Within DFT-PBEsol, Sn₂Ca₃SrO₈ (Amm2, orthorhombic) is found to have an effective mass of electrons of 0.36 m_0.
KAg3ZrSe4 (P-43m) was studied in MS-PBEl, where its effective mass of electrons equals 0.29 m_0.
Within HSE06+D3, a free-standing 2D crystal of PH₄Br (P4/nmm, tetragonal) (1-layer) is found to have an effective mass of electrons of 0.94 m_0.
Within r²SCAN+D3(BJ), a free-standing 2D crystal of MgBrAt (C2/m, monoclinic) (2 monolayers) is found to have an effective mass of electrons of 0.24 m_0.
AuBaSbTe₃ (P2₁/m, monoclinic) was studied in DFT-PBEsol (remark: doubtful: the gap is so narrow that the bands may be inverted), where its effective mass of electrons equals 0.20 m_0.
Within DFT (r2SCAN), HfKO₃ (C2/m, monoclinic) (remark: doubtful) is found to have an effective mass of electrons of 2.25 m_0.
Cs3Ag3As2 (R-3m) was studied in PBEsol+D3(BJ) (remark: doubtful), where its effective mass of electrons equals 0.51 m_0.
Within hybrid DFT (HSE06), ThCs₂Br₆ (Fm-3m, cubic) is found to have an effective mass of electrons of 1.29 m_0.
CaCsSbBr₆ (P312, trigonal) was studied in optB88-vdW, where its effective mass of electrons equals 1.19 m_0.
BiIrS (Pca2₁, orthorhombic) was studied in HISS+SOC, where its effective mass of electrons equals 0.74 m_0.
Within DFT-PBEsol, SrLi₂AsH (Cmcm, orthorhombic) is found to have an effective mass of electrons of 0.72 m_0.
Sn₂Pb₂MgSe₅ (Imm2, orthorhombic) was studied in HSEsol, where its effective mass of electrons equals 0.18 m_0.